DFT results

Compound	Space group	Theory	Result
AgAuBaSr	No. 38	DFT-r2SCAN	field gradient Vzz (Ba) -1.21 ×10²¹ V/m²; field gradient's asymmetry (Ba) 0.92; quadrupole coupling size (Ba) 6.89 MHz; highest NQR line (Ba) 3.90 MHz; field gradient Vzz (Sr) 2.65 ×10²¹ V/m²; field gradient's asymmetry (Sr) 0.00
Fe2GaTi	No. 123	DFT-r2SCAN	field gradient Vzz (Ga) 5.78 ×10²¹ V/m²; field gradient's asymmetry (Ga) 0.00; quadrupole coupling size (Ga) 23.9 MHz; highest NQR line (Ga) 11.9 MHz
B4NiY	No. 139	DFT-r2SCAN	field gradient Vzz (Ni) -3.46 ×10²¹ V/m²; field gradient's asymmetry (Ni) 0.79; quadrupole coupling size (Ni) 13.6 MHz; highest NQR line (Ni) 7.45 MHz
Cl6CuInPb	No. 163	r2SCAN+rVV10	field gradient Vzz (Pb) 0.38 ×10²¹ V/m²; field gradient's asymmetry (Pb) 0.00; field gradient Vzz (Cu) 0.51 ×10²¹ V/m²; field gradient's asymmetry (Cu) 0.00; quadrupole coupling size (Cu) 2.73 MHz; highest NQR line (Cu) 1.37 MHz